Calculated properties

Task: estimate the rev-vdW-DF2 result for ScSCl (P21/m).
Answer: formation energy -2.1 eV per atom

Task: estimate the r²SCAN+rVV10 result for BaBi4GeI4 (P2/m).
Answer: formation energy -0.6 eV per atom

Task: estimate the r²SCAN+D4 result for CuHS (P21).
Answer: formation energy -0.2 eV per atom

Task: estimate the DFT (r2SCAN) result for Ba3CaTi4O12 (Cm).
Answer: formation energy -3.4 eV per atom

Q: What does r²SCAN+rVV10 give for K8Li6Be6GeF30 (P3)?
A: The formation energy is -3.3 eV per atom.

Task: estimate the r²SCAN+rVV10 result for beta-CuSe.
Answer: formation energy -0.2 eV per atom
Measurements on CuSe (Cmcm) find a formation enthalpy of -36.8 kJ/mol (β, 298 K).

Q: What does DFT-PBEsol give for SrY3Pt2As4 (R3m)?
A: The formation energy is -1.3 eV per atom.

Task: estimate the r²SCAN+D4 result for CdGa2Ge2Te2Br2 (P-3m1).
Answer: formation energy -0.5 eV per atom

Q: What does r²SCAN+rVV10 give for La3HfSb5 (P63/mcm)?
A: The formation energy is -1.2 eV per atom.

Task: estimate the DFT (r2SCAN) result for ordered Ga0.75Al0.25 (Pm-3m).
Answer: formation energy 0.1 eV per atom

Task: estimate the DFT (r2SCAN) result for CaLu2C6 (I4/mmm).
Answer: formation energy -0.2 eV per atom

Q: What does r²SCAN+rVV10 give for NbO2I (C2/c) (no spin)?
A: The formation energy is -2.2 eV per atom.